Simulation summary

* ZrHfSe4 (zirconium hafnium selenide) (P-4m2): DFT (PBEsol) theoretical density 7.016 g/cm^3, mean NN distance 2.661 angstrom, a-axis length 4.573 angstrom, c 6.627 angstrom, average Se-site bond length (2 nearest neighbors) 2.661 angstrom